With HSE06, we obtain for Tc on the Hf site in monoclinic hafnium oxide (charge -1, spin 1, about C1 symmetry, nucleus: O with 3 Hf at 2.08 to 2.13 Å, 2.66 Å from the atom with the most spin) a spin-up minus spin-down p occupation in the atom's PAW sphere of 0.027 electrons.

Calculations on a W-on-Ga substitution (WGa) in wurtzite gallium(III) nitride [P6₃mc] (charge +1, spin 1, about C3v symmetry, nucleus: N with 3 Ga at 1.98 Å and 1 W at 2.03 Å, 2.03 Å from the atom with the most spin) with HSE06 yield a spin-up minus spin-down p occupation in the atom's PAW sphere of 0.015 electrons.

Calculations on a Mg–N defect pair (MgAl–NO) in α-aluminium oxide [R3̄c] (charge 0, spin 1, about C1 symmetry, nucleus: N with 3 Al at 1.91 to 2.25 Å and 1 Mg at 2.30 Å, part of the defect and with the most spin) with HSE06 yield a spin-up minus spin-down p occupation in the atom's PAW sphere of 1.074 electrons.

Calculations on a Si–H defect pair (Si_Zr–Hᵢ) in monoclinic zirconium oxide (charge 0, spin 1/2, about C1 symmetry, nucleus: O with 1 Si at 1.66 Å and 2 Zr at 2.15 to 2.20 Å, 1.66 Å from the atom with the most spin) with HSE06 (remark: this charge is never the stable one) yield a spin-up minus spin-down p occupation in the atom's PAW sphere of 0.060 electrons.

With HSE06, we obtain for a Hf–Sn defect pair (HfSi–SnSi) in α-quartz silicon dioxide [P3₂21] (charge -1, spin 1/2, about C1 symmetry, nucleus: O with 1 Si at 1.59 Å and 1 Sn at 2.06 Å, 2.06 Å from the atom with the most spin) (remark: a lower, rearranged state exists) a spin-up minus spin-down p occupation in the atom's PAW sphere of 0.142 electrons.

Calculations on an Y–vacancy defect pair (YAl–VAl) in wurtzite aluminum nitride (charge -2, spin 1/2, about Cs symmetry, nucleus: N with 3 Al at 1.86 Å, with the most spin) with HSE06 yield a spin-up minus spin-down p occupation in the atom's PAW sphere of 0.504 electrons.

With HSE06, we obtain for an Al–Ga defect pair (AlZr–GaHf) in ordered Hf₀.₅Zr₀.₅O₂ [Pc] (polar orthorhombic phase, Hf and Zr in alternate (001) planes, charge -1, spin 1/2, about C1 symmetry, nucleus: O with 1 Al at 1.95 Å and 1 Zr at 2.42 Å, with the most spin) (remark: this charge is never the stable one) a spin-up minus spin-down p occupation in the atom's PAW sphere of 0.701 electrons.